Calculated properties

Compound  Symmetry  Case  Theory  Remark  Result
the reaction Mo(acac)3(g) + 18 N2O(g) → Mo(s) + 9 CO2(g) + 6 CO(g) + 21/2 H2(g) + 18 N2(g)  -  acac: acetylacetonate  RPBE//rev-vdW-DF2  this method missed its lab check, putting depositions too far uphill  electronic reaction energy -33.43 eV; reaction free energy with each gas at 1 bar (200 °C) -53.12 eV; reaction free energy with each gas at 1 bar (300 °C) -56.55 eV; reaction free energy with each gas at 1 bar (400 °C) -60.03 eV
amorphous Al2O3 film surface with an areal OH density of 7.2/nm²  -  reaction O-H* + HfCl4 → O-HfCl3* + HCl at a full inhibitor layer of bis(dimethylamino)dimethylsilane (bound by SiMe2(NMe2)2 + H* → SiC4H12N* + C2H7N; 1.8 per nm²), less one molecule per cell,, 1.11 nm² cell, gas at 10 Pa  transition-state theory on optB88-vdW//r2SCAN+rVV10  not checked against measurements; one patch of a glass that a learned potential made; the slab has a lower form; with estimated vibrations  Arrhenius activation energy of the reaction from the adsorbed state (250 °C) 0.94 eV; log10 of the rate constant of the reaction from the adsorbed state in s⁻¹ (250 °C) 4.1; log10 of the reverse rate constant in s⁻¹ (250 °C) 11.8; Arrhenius activation energy of desorption of the gaseous product (250 °C) 0.19 eV; log10 of the rate constant of desorption of the gaseous product in s⁻¹ (250 °C) 12.7; log10 of the reaction probability per collision (250 °C) 0.0
CCCHCO* fragmentation step giving CHCO* + C2* on an W(110) slab  -  -  harmonic transition-state theory on rev-vdW-DF2  this method missed its lab check on barriers  log10 of the forward rate constant in s⁻¹ (200 °C) 5.6; log10 of the forward rate constant in s⁻¹ (300 °C) 6.9; log10 of the forward rate constant in s⁻¹ (400 °C) 7.9; log10 of the backward rate constant in s⁻¹ (300 °C, per site at unit coverages) -1.5
O on As's site with added H near the interface of Al2O3 on As-terminated In0.5Ga0.5As(001)  -  4.4 Å into the In0.5Ga0.5As from interface 1, the upper As-terminated (001) face of In0.5Ga0.5As against Al2O3  r²SCAN  one site in one model; not checked against measurements  binding energy (positive if bound) relative to interstitial H 9.1 Å into the In0.5Ga0.5As (Fermi level at the VBM of In0.5Ga0.5As) 1.03 eV; binding energy (positive if bound) relative to interstitial H 9.1 Å into the In0.5Ga0.5As (Fermi level at mid-gap of In0.5Ga0.5As) 1.22 eV; binding energy (positive if bound) relative to interstitial H 9.1 Å into the In0.5Ga0.5As (Fermi level at the CBM of In0.5Ga0.5As) 1.41 eV
InGaZnO4  P2/m  interstitial F, Ga and Zn ordered in rows, charge -1  r²SCAN  such values missed their lab check  initial-state O 1s binding-energy shift from the perfect crystal (mean over 3 atoms 4.9 Å from the defect's centre) -0.53 eV
gaseous WO(OMe)2⁺  -  doublet, cation of: dimethoxooxotungsten  ωB97X-D3(BJ)  -  Hirshfeld charge on the W atom 1.05 e; Hirshfeld charge on the lone O on the central W -0.24 e; Hirshfeld charge on each methoxo ligand 0.10 e; Hirshfeld spin population on the W atom 0.98; Hirshfeld spin population on the lone O on the central W 0.00; Hirshfeld spin population on each methoxo ligand 0.01
diamond cubic Si  -  Re at an interstitial site (Re_i), charge 0, spin 1/2, about D2 symmetry, nucleus: Si with 4 Si at 2.36 Å, 6.08 Å from the atom with the most spin, mean of 8 alike  HSE  sensitive to the k-mesh  net spin on the atom (in its Voronoi cell) 0.005 electrons; net s spin on the atom (in its PAW sphere) 0.001 electrons; net p spin on the atom (in its PAW sphere) 0.001 electrons
hydroxylated α-cristobalite SiO2(101) with 4.9 single silanols per nm²  -  reaction O-Si(nPr)Cl2* + H2O + H2O → O-Si(nPr)Cl(OH)* + HCl + H2O (co-reactant's ligand exchange; following O-H* + Si(nPr)Cl3 → O-Si(nPr)Cl2* + HCl; the grafted Si is bonded to one O of the surface), 1.63 nm² cell  rev-vdW-DF2//r2SCAN+rVV10  not checked against measurements  co-adsorption energy of both molecules before reaction (negative if bound) -1.12 eV; reaction energy (from the separated reactants to the separated products) -0.19 eV; reaction energy (from the separated reactants to the separated products, at the best site found) -0.33 eV; reaction energy (from the separated reactants to the adsorbed products, before desorption) -0.99 eV; desorption energy of both gaseous products 0.80 eV